r²SCAN+rVV10 gives an uncharged 180° domain wall in the SnS-prototype GeTe monolayer (started between two rows, two walls per 6 cells) (remark: not checked against measurements; the wall may be at a saddle, and functionals differ widely) a wall line energy γ_DW (negative values indicate a preference for stripes) of 75.53 meV/Å and a max. polar off-centering between DWs divided by the monodomain value of 0.69. r²SCAN gives zirconium-doped Zn2SnO4 (P4122) (Zr on 3.12% of Zn sites, 7.7 × 10²⁰ Zr atoms per cm³) (ordered neutral dopants, site CN = 6 (O neighbors), undoped-host lattice (r2SCAN), site sym. 2, w/o SOC) (remark: not checked against measurements; another form is close in energy, and other methods may prefer it) a relative band velocity at E_F (doped/undoped, with the dopant-array band-folding correction) of 0.98, a retained spectral weight (unfolded band, Fermi surface) of 98 %, a zirconium admixture in the band at the Fermi energy of 0.5 % and a projected weight of the undoped band on the atom to be replaced, at the Fermi surface of 0.5 %. binary-encounter-Bethe (BEB) theory on G0W0 levels//ωB97X-D3(BJ) gives gaseous Cr(C6H6) (name: (benzene)chromium) (remark: not checked against measurements) a total EI cross section (50 eV) of 19.6 Å², a total EI cross section (70 eV) of 20.3 Å², a total EI cross section (100 eV) of 19.6 Å², a total EI cross section (200 eV) of 15.6 Å², a total EI cross section (500 eV) of 9.35 Å² and a total EI cross section (1000 eV) of 5.72 Å². BEEF-vdW on rev-vdW-DF2 geometries predicts that an ordered monolayer of the carboxylic acid C9H18O2 (R-COOH → RCOO* + H*, R = octyl, H* on a surface anion) on unpassivated (10-10) face of wurtzite ZnO (remark: not checked against measurements; a small difference, which magnifies errors) has a reaction energy ΔE_r per molecule inserted into the monolayer (from 2.98 to 3.98 molecules/nm², negative if downhill) of -1.7 eV and a reaction energy ΔE_r per molecule inserted into the monolayer (from 3.98 to 4.47 molecules/nm², negative if downhill) of -1.5 eV. PBEsol on HSE06 geometries gives Al on Ga's site next to Fe on Ga's site in β-Ga2O3 in C2/m (charge 0, spin 5/2, on the Ga site with 6 O at a mean 2.00 Å and the Ga site with 6 O at a mean 2.00 Å, about C1 symmetry, nucleus: Ga with 4 O at 1.83 to 1.86 Å, 3.3 Å from the atom with the most spin) a nuclear quadrupole coupling constant (NQCC) of gallium-69 of 14.4 MHz and a local spin population from Voronoi analysis of 0.009 electrons. detailed balance with unit sticking on rev-vdW-DF2 predicts that ScCl3 adsorbed on Sc/Si-terminated ScSi(010) (axes c < a < b) (remark: this method missed its lab check on binding energies) has a log10 of the rate constant for desorption in s⁻¹ at 200 °C of -24.1, a log10 of the rate constant for desorption in s⁻¹ at 300 °C of -16.9 and a log10 of the rate constant for desorption in s⁻¹ at 400 °C of -11.8. HSE gives Os on the In site in bixbyite diindium trioxide (In site in a shell of 6 O, mean radius 2.19 Å, charge states +3 and +2 with net moments of 2 μB and 3 μB respectively, the +2 state being metastable) (remark: from an extrapolated curve; such barriers missed their lab check, and real ones can be far lower) a classical electron capture barrier at charge +3 from the configuration coordinate diagram of 0.05 eV. optB88-vdW//rev-vdW-DF2 predicts that the reaction SiH3N(CH3)2* → SiH2N(CH3)2* + H* on Si-terminated CoSi2(111) precovered with 1.8 PF3 per nm² (1.12 nm² cell) (remark: the same calculation in rev-vdW-DF2 missed its lab check on clean surfaces' barriers; the clean surface was searched harder than the layer; the clean surface's value is doubtful) has a ΔE_a,app (covered − clean), with gas-phase reference states of 0.13 eV.